Simulation summary

We ran r²SCAN on a Ga atom (bonded to 5 O; 2.79 Å from the defect) at an O vacancy with one H 2.7 Å away (charge -1; as H on metal; the missing O was bonded to 1 In and 2 Ga; the metals nearest to the vacant site are Ga at 0.8 Å, In at 2.3 Å, Ga at 2.8 Å, Ga at 3.2 Å and Ga at 3.5 Å) in indium gallium oxide (amorphous, 1 In per 2 Ga) (remark: not checked against measurements; a learned potential made the glass; metals trap two of the electrons, and in HSE06 such forms are almost never as stable as charge +1; without the cell's charged background, about 0.2 eV higher per unit of positive charge; with the core hole its sign may differ) and found that its initial-state contribution to the Ga 1s binding energy shift from the average over Ga atoms in the defect-free film is -0.16 eV and its initial-state contribution to the Ga 1s binding energy shift, referenced to the same atom with no defect present is 0.15 eV.